{"compound": "hexagonal antiperovskite Ba3SbN", "method": "G0W0 from r²SCAN (with r²SCAN's spin-orbit coupling added)", "theoretical least direct gap by G0W0 with spin-orbit coupling [eV]": 1.41, "theoretical excess of the least direct gap over the band gap by G0W0 with spin-orbit coupling [eV]": 0.00}
{"compound": "YAlSe3", "space_group": "Cmc21", "method": "G0W0 from r²SCAN (with r²SCAN's spin-orbit coupling added)", "theoretical least direct gap by G0W0 with spin-orbit coupling [eV]": 3.31, "theoretical excess of the least direct gap over the band gap by G0W0 with spin-orbit coupling [eV]": 0.07}
{"compound": "orthorhombic HfCa2O4", "space_group": "No. 61", "method": "G0W0 from r²SCAN (with r²SCAN's spin-orbit coupling added)", "theoretical least direct gap by G0W0 with spin-orbit coupling [eV]": 6.98, "theoretical excess of the least direct gap over the band gap by G0W0 with spin-orbit coupling [eV]": 0.08}
{"compound": "BeCdGe2P4", "space_group": "I-4", "method": "G0W0 from r²SCAN (with r²SCAN's spin-orbit coupling added)", "theoretical least direct gap by G0W0 with spin-orbit coupling [eV]": 2.08, "theoretical excess of the least direct gap over the band gap by G0W0 with spin-orbit coupling [eV]": 0.31}